First-principles data

ωB97M-V/C-PCM//B3LYP-D4 predicts that the aqueous-phase hydrolysis of the Si-O linkage by water in the Si(OH)3-OSiH3 cluster representing SiO2 (extra explicit H2O: 6, medium: pure water, mechanism: associative) (remark: this method missed its lab check; the change with temperature is unreliable) has a log10 of the Eyring rate per bond in s⁻¹ (80 °C, in pure water) of -1.1 and a log10 of the Eyring rate per bond in s⁻¹ (160 °C, in pure water) of -0.6. r²SCAN ΔSCF on r²SCAN+rVV10 geometries predicts that a Ga atom (in a molecule with no bond to the surface; bonded to 3 C) of intact adsorbed GaEt3 on SiO2 (amorphous, 4.1 surface OH per nm²) (surface concentration Γ = 0.69 nm⁻²) (remark: its lab check passed, but had no case like this; one small patch, and a learned potential made the glass; the surface is metastable, as it has a lower form; its calibration, in a metal, may not carry over) has a core-level Ga 2p3/2 binding energy (from the vacuum level of the adsorbate-free surface, calibrated to one measured line) of 1121.33 eV. r²SCAN+rVV10//rev-vdW-DF2 predicts that an adlayer of atomic Br on Si-terminated hexagonal MoSi2(10-11) (1.07 nm² cell) (remark: not checked against measurements; the surface itself rearranges) has a mean formation energy per adsorbate (1.9 per nm², against Br2(g)) of -2.03 eV, a mean formation energy per adsorbate (5.6 per nm², against Br2(g)) of -1.80 eV, a mean formation energy per adsorbate (6.6 per nm², against Br2(g)) of -1.76 eV, a mean formation energy per adsorbate (7.5 per nm², against Br2(g)) of -1.71 eV and a mean formation energy per adsorbate (8.4 per nm², against Br2(g)) of -1.67 eV. r²SCAN-D4//ωB97X-D3(BJ) gives the gas-phase electron-impact dissociative ionization BCl3 + e⁻ → Cl⁺ + BCl2 + 2e⁻ (remark: not checked against measurements) a thermochemical threshold energy at 0 K of 17.97 eV. rev-vdW-DF2 gives Rh(CH2CHCH2)2* → Rh(CH2CHCH2)* + CH2CHCH2* on Rh(111) (remark: this method missed its lab check) an activation barrier from the adsorbed reactant of 0.36 eV. PBE0-D3(BJ)/SMD//B3LYP-D4 with 12 explicit outer waters predicts that the aqueous equilibrium [Ag(C3H4N2)(H2O)2]⁺ ⇌ [Ag(C3H4N2)(OH)] + H2O + H⁺ (ligand, in any protonation state: imidazole) (remark: the same calculation in ωB97M-V/SMD missed its lab check; the method's mean absolute error on like measurements is 2.2 log units) has a pKa at 25 °C of 8.9. rev-vdW-DF2 gives the band of the rock of NH2 bonded to Si (6 modes per cell) on β-Si3N4(10-10) with 4.5 NH2/nm² and 4.5 NH/nm² (cell covering 1.3 square nanometres) (remark: not checked against measurements) an infrared intensity (per cell, field normal to the surface) of 1.0 km/mol. LC-ωPBE-D3(BJ)/SMD//B3LYP-D4 predicts that the cleavage of the Ge–Si bond by HF in water for the GeH2(SiH3)-SiH3 cluster model of SiGe (3 additional explicit water molecules, 1 M etchant, direct pathway without adduct formation) (remark: this method missed its lab check; ωB97M-V's barriers for Ge and SiGe are far above those from measured etch rates) has a Gibbs energy barrier at 25 °C (largest rise from the reactants or any minimum reached first) of 180.8 kJ/mol and a log10 of the Eyring rate per bond in s⁻¹ (25 °C, 1 mol/L of etchant) of -18.9. scalar-relativistic Hartree-Fock predicts that a free pair of neutral helium and krypton atoms (head-on impact, CM-frame energies, lowest electronic state obtained) (remark: the same calculation in r2SCAN missed its lab check on noble gases' repulsion below 80 eV) has a distance of closest approach (at 1 eV) of 2.031 Å, a distance of closest approach (at 3 eV) of 1.705 Å, a distance of closest approach (at 10 eV) of 1.327 Å, a distance of closest approach (at 30 eV) of 0.954 Å, a distance of closest approach (at 100 eV) of 0.634 Å and a distance of closest approach (at 300 eV) of 0.4211 Å. ωB97X-D3(BJ) predicts that gaseous TiH2 (name: titanium dihydride) has a zero-point energy of 0.230 eV. ωB97M-V/C-PCM//B3LYP-D4 with no outer waters predicts that the formation of [In(C6H4NO2)(H2O)4]²⁺ and 2 H2O from [In(H2O)6]³⁺ and C6H4NO2⁻ in aqueous solution (ligand, in any protonation state: picolinate) (remark: the same calculation in ωB97M-V/SMD missed its lab check) has a log10 of the binding constant at 25 °C of 25.9. r²SCAN+rVV10 gives polar orthorhombic (space group No. 29) ZrO2 co-substituted with Ga (3.12% of cation sites) and Sc (3.12% of cation sites) plus compensating O-site vacancies (1.56% of O sites) (cell and ions relaxed to zero stress, single Zr30GaScO63 SQS cell) (remark: not checked against measurements) a mean optical permittivity of 5.00. r²SCAN on HSE06 geometries predicts that F on the O site in α-Al2O3 in R-3c (charge 0, spin 1/2, about C2 symmetry, nucleus: F with 2 Al at 1.78 Å, part of the defect, 2.5 Å from the atom with the most spin) (remark: this charge is never the stable one; in a test radical the isotropic part was over 25% off the all-electron value) has an isotropic ¹⁹F hyperfine coupling a of 2063 MHz and an axial ¹⁹F hyperfine coupling b (A∥ = a + 2b) of 128 MHz. LAK on r²SCAN geometries predicts that an H atom (of a hydroxyl; nearest O at 0.974 and 2.45 Å; its O has In at 2.20 Å (which has 6 O), Zn at 2.23 Å (4 O), In at 2.33 Å (6 O)) at interstitial H (charge +1; as a hydroxyl; nearest metals In at 2.6 Å, Zn at 2.6 Å, In at 2.7 Å, In at 2.8 Å and Ga at 3.2 Å) in amorphous In-Ga-Zn-O (In:Ga:Zn = 4:1:1) (remark: such values missed their lab check, which had only other elements; a learned potential made the glass) has a quadrupole coupling C_Q of ²H of 0.281 MHz and a field-gradient asymmetry η of 0.01. transition-state theory on r²SCAN+rVV10 gives the reaction Mo(cht)(CO)3 → C10H7MoO3* + H* (by C-H scission; Mo(cht)(CO)3 = tricarbonyl(cycloheptatriene)molybdenum) at a full inhibitor layer of (dimethylamino)trimethylsilane (bound by SiMe3(NMe2) → SiC5H14N* + ½ H2; 2.0 per nm²) on bare W(110) (1.48 nm² cell, gas at 10 Pa) (remark: not checked against measurements; the inhibitors move aside, over an unknown barrier; with estimated vibrations) a Arrhenius activation energy of the reaction from the adsorbed state (250 °C) of 1.07 eV, a log10 of the prefactor of the reaction from the adsorbed state in s⁻¹ (250 °C) of 9.4, a log10 of the rate constant of the reaction from the adsorbed state in s⁻¹ (250 °C) of -0.9, a log10 of the reverse rate constant in s⁻¹ (250 °C) of 3.7 and a log10 of the reaction probability per collision (250 °C) of -13.7. rev-vdW-DF2 with HSE06 band edges predicts that a Ni interstitial in rhombohedral Pb2ZrTiO6 in R3m (chemical potentials referenced to the elemental phases) (remark: a lower state may be missing; not checked against measurements) has a formation energy with Fermi level in mid gap of 1.26 eV and a most stable charge with Fermi level in mid gap of 2 e. LAK on r²SCAN geometries predicts that an O atom (bonded to 3 In and 1 Zn; 3.20 Å from the defect) at an O vacancy holding one H (charge -1; as H on metal; the missing O was bonded to 1 In, 1 Ga and 1 Zn; nearest metals Zn at 1.6 Å, In at 2.0 Å, Ga at 2.5 Å, Zn at 3.1 Å and Zn at 3.5 Å) in amorphous phase of InGaZnO4 (270 K/ps quench) (remark: such values missed their lab check; a learned potential made the glass; it may ionize in a larger cell; metals trap two of the electrons, and in HSE06 such forms are almost never as stable as charge +1; includes a lasting rearrangement of the glass) has a quadrupole coupling C_Q of ¹⁷O of -1.33 MHz. optB88-vdW//rev-vdW-DF2 gives AlH3(N(CH3)3) adsorbed on Al-terminated Al3Ta(110) precovered with 3.6 N(CH3)2 per nm² (1.4 nm² of surface per periodic cell) (remark: the same calculation in rev-vdW-DF2 missed its lab check on clean surfaces; an adsorbed state may be short-lived; it binds differently on the clean surface) a change in adsorption energy from the clean surface (positive if weaker) of 0.85 eV. ωB97X-D3(BJ) gives gaseous Nb(NtBu) (name: (tert-butylimido)niobium) a Nb-N distance of 1.734 Å. binary-encounter-Bethe (BEB) theory on Hartree-Fock orbitals with an ωB97M-V threshold predicts that gaseous Ir(iPr-amd)(CO)2 (name: dicarbonyl(N,N'-diisopropylacetamidinato)iridium) (remark: not checked against measurements; Hartree-Fock's electronic state may differ from DFT's) has a peak total electron-impact ionization cross section of 34.3 Å² and an electron energy at the peak of the ionization cross section of 80 eV. ωB97M-V//ωB97X-D3(BJ) predicts that the dissociation of CoH2Cl into CoHCl and H in the gas phase (remark: not checked against measurements; a ground state's spin is unsure; a species has a lower, rearranged form) has a bond dissociation energy at 0 K of 0.69 eV. ωB97M-V//PBE0-D3(BJ) predicts that gaseous Ru(PhEt)(C4H6) (C4H6: butadiene, PhEt: ethylbenzene) has a ground-state spin multiplicity of 1. DD-r²SCAN predicts that interstitial Co in diamond cubic Si in Fd-3m (net spin 2 μB at charge +1 and 1 μB at charge 0) (remark: the spin is unsure) has a mass-weighted displacement ΔQ between the charge states (+1/0) of 1.90 amu^½ Å and a largest displacement of an atom between the charge states (+1/0) of 0.21 Å. r²SCAN-D4/SMD//B3LYP-D4 gives the cleavage of the Ge–S bond by HF in water for the GeH2(OH)-SGeH3 cluster model of GeS2 (3 added explicit waters, c(etchant) = 1 mol/L, along the associative path) (remark: this method missed its lab check) a Gibbs energy of the reactant complex relative to the separated reactants (25 °C) of 18.5 kJ/mol, a Gibbs energy of the first transition state relative to the separated reactants (Ge-F forms and 2 H transfers, 25 °C) of 46.0 kJ/mol, a Gibbs energy of the intermediate relative to the separated reactants (adduct, 25 °C) of 46.5 kJ/mol, a Gibbs energy of the second transition state relative to the separated reactants (Ge-S breaks and H transfer, 25 °C) of 61.1 kJ/mol and a Gibbs energy of the product complex relative to the separated reactants (25 °C) of 35.8 kJ/mol.